Simulation summary

Q: What does CCSD(T)//ωB97X-D3(BJ) give for InFCl2 → InCl2 + F (gas phase) (remark: not checked against measurements)?
A: The ΔE_diss(0 K) is 4.54 eV.

Task: estimate the ωB97M-V//r2SCAN+rVV10 result for the etch reaction 1/2 In2O3(s) + 3 HCl(g) + N2H4(g) → InCl3(N2H4)(g) + 1.5 H2O(g) of In2O3(s) (Ia-3) (remark: only r2SCAN+rVV10 has a lab check's verdict; the last uptake includes an O atom's return to its site).
Answer: energy change of the overall reaction per etched atom -1.49 eV

Q: What does PBE0-D3(BJ)/SMD//B3LYP-D4 give for the aqueous cleavage of the In-P bond of InCl2(H2O)-PH2 (a cluster model of InP) by H3PO4 (3 further explicit waters, etchant at 1 mol/L, a path on which the metal first binds the new group) (remark: this method missed its lab check; the change with temperature is unreliable; the metal has fewer neighbors than in many solids, so may react far more easily than its film; the metal may hold too few waters; ωB97M-V's barriers on metals are below measured ones)?
A: The common logarithm of the transition-state theory (TST) rate per bond per second in 1 molar etchant at 80 °C is 5.3 and the common logarithm of the transition-state theory (TST) rate per bond per second in 1 molar etchant at 160 °C is 5.0.

Q: What does B3LYP-D4/C-PCM with no outer waters give for [BiCl3(H2O)3](aq) (singlet state, octahedral geometry)?
A: The shortest bond distance d(Bi–Cl) is 2.605 angstrom, the d_max(Bi–Cl) is 2.616 angstrom, the r_min(Bi–O_water) is 2.666 angstrom and the max. bismuth–water bond length r(Bi–O_w) is 2.687 angstrom.

Task: estimate the DD-r2SCAN result for titanium incorporated on the hafnium sublattice (Ti_{Hf}) in hafnium(IV) oxide (HfO2) (Pca21, orthorhombic) (net spin moment: 1 μB for charge -1, 2 μB for charge -2).
Answer: trap level E_t − E_v (-/2-) 5.51 eV and trap depth E_c − E_t (-/2-) 1.36 eV

Task: estimate the RPBE//r2SCAN+rVV10 result for the reaction SiH2Cl2(g) → SiH2Cl* + Cl* (dissociative adsorption) at the two atoms of one dimer (bare Si and bare Si) on otherwise H-covered Si(001)-2×1, with one P atom just under the site (2.36 nm² cell) (remark: r2SCAN+rVV10 missed its lab check on barriers; a lower path may exist).
Answer: activation energy with respect to the adsorbed reactant 0.44 eV, energy of the transition state above the separated reactants 0.65 eV, reverse activation barrier with an intermediate as starting state 1.31 eV and overall energy barrier (largest rise from any state to a later one) 0.65 eV

Q: What does ωB97M-V/SMD//B3LYP-D4 give for the second transition state in the aqueous oxidation of the Si-Si bond of SiH(OH)2-SiH3 (a cluster model of silicon) by H2O2 (3 further explicit waters, etchant at 1 mol/L, multistep oxidation; at this point: Si-O forms, Si-Si breaks, O-O breaks and 2 H transfers)?
A: The Wiberg index of the scissile Si–Si bond to the leaving group is 0.70, the central Si atomic charge (IAO) is 1.33 e and the net atomic charge of the leaving Si from IAO population analysis is 0.34 e.

Task: estimate the HSE06-D3(BJ)//r2SCAN+rVV10 result for the reaction OH* + BuSH → SBu* + H2O (BuSH = butanethiol) on GaN(0001), with OH on three in four of the top Ga atoms and H2O on the rest (1.05 nm² cell) (remark: r2SCAN+rVV10 missed its lab check on barriers; a lower path may exist; other bonds change too; the polar slab has an unscreened field; the slab has a lower form).
Answer: energy barrier with respect to the adsorbed state 1.10 eV and saddle-point energy relative to the isolated reactants 0.43 eV

Task: estimate the transition-state theory on r2SCAN+rVV10 result for the reaction O-H* + MoO2Cl2 → O-MoO2Cl* + HCl at a full inhibitor layer of benzotriazole (bound by benzotriazole + OH* → C6H4N3* + H2O; 3.6 per nm²) on a-Al2O3 with an OH site density of 7.2 sites/nm² (1.11 nm² slab cell, gas phase at 10 Pa) (remark: not checked against measurements; one patch of a glass that a learned potential made; the slab has a lower form; with estimated vibrations).
Answer: log10 of the site-normalised net rate (s⁻¹) at 250 °C, parallel reactions not considered -10.4, log10 of the site-normalised net rate (s⁻¹) at 400 °C, parallel reactions not considered -8.4 and log10 of the site-normalised net rate (s⁻¹) at 550 °C, parallel reactions not considered -7.0

Q: What does LAK on r2SCAN geometries give for an O atom (bonded to 1 In, 1 Ga and 1 Zn; 3.19 Å from the defect) at an O vacancy holding one H (charge +1; as H on metal; the missing O was bonded to 1 Ga and 3 Zn; nearest metals Ga at 1.7 Å, Zn at 2.0 Å, Zn at 2.3 Å, Zn at 2.6 Å and Ga at 3.8 Å) in low-density a-InGaZnO4 (ρ = 4.75 g/cm³) (remark: such values missed their lab check; a learned potential made the glass)?
A: The ¹⁷O NMR quadrupolar coupling parameter C_Q is 5.29 MHz.

Task: estimate the optB88-vdW//rev-vdW-DF2 result for *CH3CH → *CH3 + *CH on the Si-terminated (111) facet of NiSi2 (remark: not checked against measurements).
Answer: reaction energy for separately adsorbed reactants and products -0.13 eV

Q: What does optB88-vdW//rev-vdW-DF2 give for the reaction Ru(tmm)(CO)3* → Ru(CO)3* + tmm* on Ru(0001) precovered with 1.9 tmm per nm² (1.59 nm² cell, tmm: trimethylenemethane) (remark: the same calculation in rev-vdW-DF2 missed its lab check on clean surfaces' barriers; DFT didn't follow the whole path)?
A: The activation energy from the adsorbed reactant is 1.25 eV and the saddle-point energy with respect to the gaseous reactant is -1.77 eV.